Simulation summary

Compound & Symmetry & Case & Method & Remark & Result \\
\hline
tetragonal CuAl$_2$ & No. 140 & free-standing (110) slab, 2.83 nm thick,, 27 atomic layers thick, terminated on each side by Al 0.77 Å above the next Cu plane before relaxation, current in the [001] direction at 300 K & PBEsol on rescaled r2SCAN geometries & not checked against measurements & ballistic conductance per width (Fermi level shifted by -0.2 eV) 35.1 G₀/nm; ballistic conductance per width (Fermi level shifted by -0.1 eV) 36.3 G₀/nm; ballistic conductance per width (Fermi level shifted by +0.1 eV) 36.3 G₀/nm; ballistic conductance per width (Fermi level shifted by +0.2 eV) 35.4 G₀/nm \\
Si & - & Cl$_{\mathrm{i}}$ center, total magnetization (μB): 0 for q = +1, 1 for q = 0 & HSE06 + one-dimensional multiphonon theory & depends on the cell's size; from an extrapolated curve; near or past the s-wave limit, so it only shows fast capture; depends on where the coupling is taken; such values missed their lab check badly, and real capture can be far faster & direct multiphonon capture cross-section at 300 K (electron capture at charge +1) 3e-13 cm²; direct multiphonon capture cross-section at 150 K (electron capture at charge +1) 4.9e-13 cm²; direct multiphonon capture cross-section at 450 K (electron capture at charge +1) 2.3e-13 cm²; direct multiphonon capture coefficient at 300 K (electron capture at charge +1) 6.2e-06 cm³/s; activation energy of the capture cross-section near 300 K (electron capture at charge +1) -0.02 eV \\
amorphous In-Ga-Zn-O (In:Ga:Zn = 2:1:1) & - & Zn atom (neighbours O at 1.87, 1.91, 1.99 and 2.15 Å; nearest metal Ga at 3.10 Å; 1.85 Å from the defect) at an O vacancy (charge +2; the missing O was bonded to 1 In, 1 Ga and 2 Zn; nearest metals Zn at 1.9 Å, Ga at 2.0 Å, In at 2.0 Å, Zn at 2.7 Å and Zn at 3.7 Å) & r2SCAN ΔSCF & not checked against measurements; a learned potential made the glass; includes a lasting rearrangement of the glass; without the cell's charged background, about 0.2 eV higher per unit of positive charge & core-level Zn 2p binding-energy shift (relative to its element's mean in the defect-free film) 0.24 eV \\
amorphous Al$_2$O$_3$ with 7.2 OH/nm² & - & reaction O-H* + BuCN → O-(BuCN·H)* (BuCN = pentanenitrile), surface cell area 1.11 nm² & rev-vdW-DF2//r2SCAN+rVV10 & r2SCAN+rVV10 missed its lab check on barriers; a higher saddle may lie on the way; one patch of a glass that a learned potential made; the slab has a lower form & activation barrier (from the adsorbed state) 1.26 eV; transition-state energy (relative to the separated reactants) 0.18 eV \\
SiCl$_2$/α-cristobalite SiO$_2$(101), surface groups: 2.4 OSiMe3 nm⁻² + 2.4 OH nm⁻² & - & coverage 0.61 × 10¹⁴ cm⁻², molecular state & r2SCAN+rVV10 & not checked against measurements; distant slab atoms move, so it may depend on the cell's size; one of several forms of this termination; at best metastable, as a reacted form is lower in r2SCAN+rVV10 & adsorption energy (negative if bound) -0.76 eV \\
gas-phase dissociation AlH3(CO)⁺ (in loosely held pieces) → AlH3 + CO⁺ & - & - & ωB97M-V//ωB97X-D3(BJ) & not checked against measurements & dissociation energy at 0 K 5.63 eV \\
porous organosilicate glass (SiCOH) with two methyl groups to three Si (modelled as Si27C18O45H54) & - & one CO molecule, at one cell's bottleneck, centred 3.02 Å from the nearest atom of the undisturbed glass, closest contact O to H 2.97 Å & r2SCAN+rVV10 & not checked against measurements; the glass is a bond-switching model; a lower path may be missing; the top is approximate, as no saddle converged & barrier to permeation (highest point of the easiest path through the glass, relative to the free gas) -0.11 eV; barrier to diffusion (highest point of the easiest path through the glass, relative to the lowest site) 0.12 eV; zero-point correction to the barrier to permeation 0.01 eV \\
the second intermediate in the aqueous cleavage of the Si-N bond of Si(NH2)2F-NHSiH3 (a cluster model of silicon nitride) by HO2⁻ (keeping its O-O bond) & - & 3 further explicit waters, etchant at 1 mol/L, associative path; at this point: adduct & B3LYP-D4/C-PCM & - & Si-N distance (bond to the leaving group) 2.026 Å; Si-O distance (new bond) 1.709 Å; angle between the new bond and the bond to the leaving group 88 degrees \\
gas-phase dissociative electron attachment e⁻ + BH2(NMe3) → BH2⁻ + NMe3 & - & - & B2GP-PLYP-D3(BJ)//ωB97X-D3(BJ) & not checked against measurements; a ground state's spin is unsure & thermochemical threshold energy at 0 K 1.47 eV \\
reduced-density amorphous InGaZnO$_4$ (ρ = 4.75 g cm⁻³) & - & O atom (bonded to 1 In and 2 Zn; 3.57 Å from the defect) at an O vacancy holding one H (charge -1; as H on metal; the missing O was bonded to 1 In, 1 Ga and 1 Zn; nearest metals In at 2.0 Å, Zn at 2.0 Å, Ga at 2.0 Å, Ga at 3.0 Å and Zn at 3.7 Å) & LAK on r2SCAN geometries & such values missed their lab check; a learned potential made the glass; it may ionize in a larger cell; metals trap two of the electrons, and in HSE06 such forms are almost never as stable as charge +1 & quadrupole coupling C_Q of ¹⁷O 5.22 MHz \\
amorphous SiBCN with 8 at.% H (Si$_{28}$B$_{24}$N$_{54}$C$_8$H$_{10}$ model) & - & reaction B-C + H2O → B-OH + H-C of one molecule with one B-C bond, for cleavage of one typical 1.61 Å bond between the attacked B center with 2 N and 1 C ligands and a leaving C shared by 1 B and 3 Si at 102, 110 and 132 degrees to that bond & PBE0-D3(BJ) on r2SCAN+rVV10 geometries & not checked against measurements; the glass is a bond-switching model; this glass's gap and easiest reactions may be those of defects & energy of the molecule beside the bond before it reacts (relative to the free gas and the empty glass) -0.64 eV \\
TiCl$_3$(ads) on TiSi$_2$(111) (C54 phase, Si termination) with a precoverage of 13.2 Si/nm² & - & supercell area of 1.36 nm² & optB88-vdW//rev-vdW-DF2 & the same calculation in rev-vdW-DF2 missed its lab check on clean surfaces; the search may have missed a lower arrangement of the layer & adsorption energy (negative if bound) -2.18 eV; change in adsorption energy from the clean surface (positive if weaker) -0.21 eV \\
InAs (F-43m) with C replacing 3.12% of the As atoms (5.6×10²⁰ cm⁻³) & - & periodically arranged neutral impurities, cell dimensions from r2SCAN+rVV10 for the undoped crystal, no spin-orbit interaction & DFT (r2SCAN) & not checked against measurements & Fermi level below the valence band edge (undoped host with as many holes in rigid bands) 0.182 eV; density of states at the Fermi level (undoped host with as many holes in rigid bands) 4.7e+21 per eV per cm³ \\
substrate-free HfO$_2$ film 6 cation layers thick, cut parallel to the (001) plane of the monoclinic P21/c crystal & - & 2×1 cell, bare, doped with 2 Y for Hf and 1 O vacancy per 53 Å² cell, dopants in the outermost cation layer & r2SCAN+rVV10 & not checked against measurements & mean effective coordination number of Y 4.65; mean bond length of Y 2.214 Å; mean Bader charge of Y 2.21 e; shortest distance from Y to Y 4.11 Å; shortest distance from Y to O vacancy 2.26 Å; mean change in the bond vectors far from the dopants 0.02 Å \\
Si(110) surface with its remaining dangling bonds terminated by H & - & reaction SiH3* + H* → SiH2* + H2(g) (elimination from an adsorbed fragment; the group's H leaves with the other site's H) at two bonded surface atoms (Ge-SiH3 and Ge-H), 1.25 nm² supercell & HSE06-D3(BJ)//r2SCAN+rVV10 with a CCSD(T) cluster correction & not checked against measurements; may be too high, as the path was followed without spin & activation barrier 2.58 eV \\
gas-phase reaction GeH2F2 → GeHF2 + H & - & - & ωB97M-V//PBE0-D3(BJ) & - & bond dissociation enthalpy at 298 K 345.0 kJ/mol; Gibbs energy of reaction at 298 K and 1 bar 308 kJ/mol; Gibbs energy of reaction at 500 K and 1 bar 282 kJ/mol; Gibbs energy of reaction at 700 K and 1 bar 255 kJ/mol \\